1. zinc-blende InP [F-43m], Fe on In's site, charge -1, spin 2, about D2d symmetry, nucleus: In with 4 P at 2.54 to 2.57 Å, 4.13 Å from the atom with the most spin, mean of 8 alike: HSE06 (remark: the isotropic part lacks core polarization) ¹¹⁵In isotropic hyperfine constant 11.1 MHz, anisotropic ¹¹⁵In hyperfine interaction constant b (A∥ = a + 2b) 0.61 MHz